When Sn_Sb (8-fold site) in SrMnSb₂ (space group P4/nmm) (site fraction 1/16) is calculated with rVV10 (remark: not the ground state; doubtful: it includes the strain energy of another functional's geometry), the substitution energy is 0.35 eV.